amorphous SiO2 with 4.1 OH per nm², I atom (bonded to Ti; one of 2 alike) of intact adsorbed TiI4, coverage 0.69 per nm² / r²SCAN on r²SCAN+rVV10 geometries (remark: one small patch, and a learned potential made the glass; the surface is metastable, as it has a lower form) / Bader charge of I (ground state) -0.49 e / Bader charge of I (with the core hole, counting its charge) 0.09 e / adsorbate's gain of Bader electrons with the core hole (which overstates the charge transfer) 0.09
adsorbate-free W(110), I atom (bonded to 3 W of the surface; one of 2 alike) of reacted SiH2I2 (split into SiH2 (on W) and 2 × I (on W)), adsorbate coverage of 0.88 per nm² / r²SCAN on r²SCAN+rVV10 geometries (remark: other products may be lower) / Bader charge of I (ground state) -0.38 e / Bader charge of I (with the core hole, counting its charge) -0.06 e / adsorbate's gain of Bader electrons with the core hole (which overstates the charge transfer) 0.75
bare, unpassivated (100) TiN, I atom (bonded to Hf, and to Ti of the surface; one of 4 alike) of intact adsorbed HfI4, adsorbate coverage of 0.86 per nm² / r²SCAN on r²SCAN+rVV10 geometries / Bader charge of I (ground state) -0.59 e / Bader charge of I (with the core hole, counting its charge) -0.04 e / adsorbate's gain of Bader electrons with the core hole (which overstates the charge transfer) 0.69
pristine α-Al2O3(0001), I atom (in I3Si; bonded to Si, and to Al of the surface; one of 2 alike) of reacted SiI4 (split into I3Si (on Al and O) and I (on Al)), adsorbate coverage of 0.73 per nm² / r²SCAN on r²SCAN+rVV10 geometries (remark: other products may be lower) / Bader charge of I (ground state) -0.51 e / Bader charge of I (with the core hole, counting its charge) 0.07 e / adsorbate's gain of Bader electrons with the core hole (which overstates the charge transfer) 0.18 / range of the initial-state I 3d5/2 shifts over the like atoms (highest less lowest) 0.08 eV
pristine am-InGaZnO4 surface, I atom (bonded to Si, and to Ga of the surface) of intact adsorbed SiH2I2, adsorbate coverage of 0.86 per nm² / r²SCAN on r²SCAN+rVV10 geometries (remark: one small patch, and a learned potential made the glass; at best metastable, as a reacted form is lower) / Bader charge of I (ground state) -0.47 e / Bader charge of I (with the core hole, counting its charge) 0.10 e / adsorbate's gain of Bader electrons with the core hole (which overstates the charge transfer) 0.27
bare, unpassivated (110) RuAl, I atom (bonded to Ti, and to 2 Ru of the surface; one of 3 alike) of intact adsorbed TiI4, adsorbate coverage of 1.00 per nm² / r²SCAN on r²SCAN+rVV10 geometries (remark: partly dissociated, with a bond stretched by over 18%; at best metastable, as a reacted form is lower) / Bader charge of I (ground state) -0.38 e / Bader charge of I (with the core hole, counting its charge) -0.04 e / adsorbate's gain of Bader electrons with the core hole (which overstates the charge transfer) 0.80 / range of the initial-state I 3d5/2 shifts over the like atoms (highest less lowest) 0.12 eV
0.25 ML O(fcc)/Ir(111)-(2×2), I atom (bonded to Hf, and to 3 Ir of the surface) of intact adsorbed HfI4, adsorbate coverage of 0.98 per nm² / r²SCAN on r²SCAN+rVV10 geometries (remark: partly dissociated, with a bond stretched by over 18%; at best metastable, as a reacted form is lower; a bond of the surface opens) / Bader charge of I (ground state) -0.14 e / Bader charge of I (with the core hole, counting its charge) 0.10 e / adsorbate's gain of Bader electrons with the core hole (which overstates the charge transfer) 0.83
bare NiAl(110), I atom (bonded to Si; one of 3 alike) of intact adsorbed SiI4, coverage 1.08 per nm² / r²SCAN on r²SCAN+rVV10 geometries (remark: at best metastable, as a reacted form is lower) / Bader charge of I (ground state) -0.47 e / Bader charge of I (with the core hole, counting its charge) 0.03 e / adsorbate's gain of Bader electrons with the core hole (which overstates the charge transfer) 0.85
gaseous silicon tetraiodide (SiI4), I atom (bonded to Si; one of 4 alike), isolated molecule / r²SCAN on r²SCAN+rVV10 geometries / Bader charge of I (ground state) -0.48 e / Bader charge of I (with the core hole, counting its charge) 0.13 e
rhodium (Rh) (Fm-3m), interstitial iodine atom (I_i), another low site, I takes a site of Rh and pushes that atom out, I next to 9 Rh, host Rh displaced off the lattice sites, 0.56 Å from the nearest ideal Rh site / r2SCAN / Bader charge of I 0.37 e / Bader volume of I 16.0 Å³
Mo(110)-(2×1) with 0.5 ML of O in threefold hollow sites, I atom (bonded to Hf, and to 2 Mo of the surface) of intact adsorbed HfI4, adsorbate coverage of 0.89 per nm² / r²SCAN on r²SCAN+rVV10 geometries / Bader charge of I (ground state) -0.40 e / Bader charge of I (with the core hole, counting its charge) 0.04 e / adsorbate's gain of Bader electrons with the core hole (which overstates the charge transfer) 0.65
Ru(0001) with a quarter monolayer of atomic oxygen adsorbed at hcp hollows in a (2×2) arrangement, I atom (bonded to Ti) of intact adsorbed TiI4, adsorbate coverage of 0.99 per nm² / r²SCAN on r²SCAN+rVV10 geometries (remark: partly dissociated, with a bond stretched by over 18%; at best metastable, as a reacted form is lower; a bond of the surface opens) / Bader charge of I (ground state) -0.50 e / Bader charge of I (with the core hole, counting its charge) 0.02 e / adsorbate's gain of Bader electrons with the core hole (which overstates the charge transfer) 0.85